Calculated properties

r2SCAN+rVV10 gives C₁₂H₁₄BiBr₅N₂ (P2₁/c) a mean Bader basin volume V_Bader of N of 11.5 Å³, a mean Bader basin volume V_Bader of H of 6.0 Å³, a mean Bader basin volume V_Bader of Bi of 21.9 Å³, a mean Bader basin volume V_Bader of C of 10.7 Å³ and a mean Bader basin volume V_Bader of Br of 41.4 Å³. r2SCAN+rVV10 predicts that Sn₆PTe₃S₂ (C2/m) has a mean Bader basin volume V_Bader of Sn of 23.3 Å³, a mean Bader basin volume V_Bader of P of 25.7 Å³, a mean Bader basin volume V_Bader of Te of 35.3 Å³ and a mean Bader basin volume V_Bader of S of 26.4 Å³. r2SCAN meta-GGA gives Y3NiAg (C2/m) a mean Bader basin volume V_Bader of Y of 20.3 Å³, a mean Bader basin volume V_Bader of Ni of 28.1 Å³ and a mean Bader basin volume V_Bader of Ag of 34.7 Å³. r2SCAN+rVV10 gives Cr₂TiTe₄ (C2/m) a mean Bader basin volume V_Bader of Cr of 12.6 Å³, a mean Bader basin volume V_Bader of Ti of 12.0 Å³ and a mean Bader basin volume V_Bader of Te of 34.3 Å³. r2SCAN+U gives NaTiVCl₆ (C2/c) a mean Bader basin volume V_Bader of Na of 9.6 Å³, a mean Bader basin volume V_Bader of Ti of 9.6 Å³, a mean Bader basin volume V_Bader of V of 11.3 Å³ and a mean Bader basin volume V_Bader of Cl of 30.3 Å³. r2SCAN meta-GGA predicts that Ca3ScPd4 (P4/mmm) has a mean Bader basin volume V_Bader of Ca of 13.5 Å³, a mean Bader basin volume V_Bader of Sc of 11.0 Å³ and a mean Bader basin volume V_Bader of Pd of 28.2 Å³. r2SCAN meta-GGA predicts that NbPS (Immm) has a mean Bader basin volume V_Bader of Nb of 12.2 Å³, a mean Bader basin volume V_Bader of P of 17.5 Å³ and a mean Bader basin volume V_Bader of S of 19.3 Å³. r2SCAN meta-GGA predicts that Sr₂H₃B₅O₁₁ (C2) has a mean Bader basin volume V_Bader of Sr of 16.7 Å³, a mean Bader basin volume V_Bader of H of 2.1 Å³, a mean Bader basin volume V_Bader of B of 1.3 Å³ and a mean Bader basin volume V_Bader of O of 14.6 Å³.